{"formula": "reaction Al(iPr-amd)I* → Al(iPr-amd)* + I* on Al/Cu-terminated η2-CuAl(001) (axes b < c < a)", "case": "iPr-amd: N,N'-diisopropylacetamidinate", "xc": "r2SCAN+rVV10//rev-vdW-DF2", "remark": "this method puts whole depositions too far uphill", "ΔE_rxn (species adsorbed separately) [eV]": 0.68}
{"formula": "SiBr₃* → SiBr₂* + Br* on the Sc/Si-terminated ScSi(010) surface (lattice constants c < a < b)", "xc": "optB88-vdW//rev-vdW-DF2", "remark": "not checked against measurements", "ΔE_rxn (species adsorbed separately) [eV]": -1.38}